DFT results

At the transition-state theory on rev-vdW-DF2//r2SCAN+rVV10 level, the ligand transfer F* + Zn(CH3)2 → CH3* + ZnF(CH3), which hands CH3 to a top Si atom (originally bonded to 3 O and 1 F) on α-cristobalite SiO2(101) with 4.9 × 10¹⁴ F atoms per cm² (simulation cell with a 1.63 nm² cross-section parallel to the surface) (remark: r2SCAN+rVV10 missed its lab check on barriers) shows a log10 of the reaction rate per free site (s⁻¹) from the gas at 1 Torr and 150 °C of -12.0, a log10 of the reaction rate per free site (s⁻¹) from the gas at 1 Torr and 250 °C of -9.5, a log10 of the reaction rate per free site (s⁻¹) from the gas at 1 Torr and 350 °C of -7.8, a log10(k/s⁻¹) from the adsorbed state at 150 °C of -3.7, a log10(k/s⁻¹) from the adsorbed state at 250 °C of -0.8 and a log10(k/s⁻¹) from the adsorbed state at 350 °C of 1.2.
At the transition-state theory on HSE06-D3(BJ)//r2SCAN+rVV10 level, the reaction SiH4(g) → SiH3* + H* (dissociative adsorption) at the two atoms of one dimer (bare Si and bare Si) on otherwise Cl-covered Si(001)-2×1 (2.36 nm² cell) (remark: r2SCAN+rVV10 missed its lab check on barriers) shows a log10 of the reaction rate per free site in s⁻¹ from the gas at 1 Torr and 800 °C of 4.5, a log10 of the reaction rate per free site in s⁻¹ from the gas at 1 Torr and 1000 °C of 4.3, a log10(k/s⁻¹) from the adsorbed state at 400 °C of 10.5, a log10(k/s⁻¹) from the adsorbed state at 600 °C of 10.9, a log10(k/s⁻¹) from the adsorbed state at 800 °C of 11.2 and a log10(k/s⁻¹) from the adsorbed state at 1000 °C of 11.4.